[optB88-vdW] ScZrBi [No. 139], Nb-for-Zr substitution, 1 of 10 replaced: density of states N(E) averaged over approximately EF ± 0.4 eV = 0.953 states/eV per atom
[BEEF-vdW] YCo3Cu2 [No. 191], neutral Cu vacancy, supercell of 36 atoms: density of states N(E) averaged over approximately EF ± 0.4 eV = 0.876 states/eV per atom, spin polarization P close to the Fermi level = -52.56 %, net spin magnetization integrated over the cell = 22.38 Bohr magnetons, maximum site-projected spin moment = 1.435 Bohr magnetons
[hybrid DFT (HSE06)] LuNiIn2 [No. 63]: density of states N(E) averaged over approximately EF ± 0.4 eV = 0.310 states/eV per atom, ω_max(Γ) of the simulation cell = 200.5 1/cm
[LDA (VWN)] Lu2AuCu [No. 26]: density of states N(E) averaged over approximately EF ± 0.4 eV = 0.712 states/eV per atom
[DFT (PBEsol)] FeCo3Al4 [P4/mmm], Pd substituting for Co (site 2 of 2), 1 in 12: density of states N(E) averaged over approximately EF ± 0.4 eV = 0.621 states/eV per atom, spin polarization P close to the Fermi level = -9.73 %, maximum site-projected spin moment = 0.302 Bohr magnetons
[hybrid DFT (HSE06)] NaBa3Ru2O9 [No. 164], Sr-for-Ba substitution (site 1 of 2), 1 of 6 replaced: density of states N(E) averaged over approximately EF ± 0.4 eV = 0.419 states/eV per atom
[r²SCAN+rVV10] Mn2Au3Al [P4mm], Ag substituting for Au (next to 4 Al, 1 Au and 5 Mn), 1 in 12: density of states N(E) averaged over approximately EF ± 0.4 eV = 0.303 states/eV per atom, spin polarization P close to the Fermi level = -9.87 %, net spin magnetization integrated over the cell = 34.68 Bohr magnetons, maximum site-projected spin moment = 4.290 Bohr magnetons
[GAM] NbRu5NiAl5 [No. 119], neutral N in an interstitial position, supercell of 24 atoms: density of states N(E) averaged over approximately EF ± 0.4 eV = 0.284 states/eV per atom
[DFT (PBEsol)] Ti7CN6 [No. 12], neutral Ti vacancy (site 3 of 4), supercell of 42 atoms: density of states N(E) averaged over approximately EF ± 0.4 eV = 0.323 states/eV per atom
[N12] Co9Ag7 [No. 156], Ru-for-Co substitution (site 2 of 9), 3.7% Ru substitution: density of states N(E) averaged over approximately EF ± 0.4 eV = 0.885 states/eV per atom, spin polarization P close to the Fermi level = -58.22 %, net spin magnetization integrated over the cell = 40.64 Bohr magnetons, maximum site-projected spin moment = 1.638 Bohr magnetons
[hybrid DFT (HSE06)] Ti6N2O [No. 162], neutral Ti vacancy, supercell of 27 atoms: density of states N(E) averaged over approximately EF ± 0.4 eV = 0.482 states/eV per atom
[HSE12s] Ba2Ag3ZnAl4 [P-4m2], neutral Zn-on-Al antisite (site 3 of 3), 30-atom cell: density of states N(E) averaged over approximately EF ± 0.4 eV = 0.465 states/eV per atom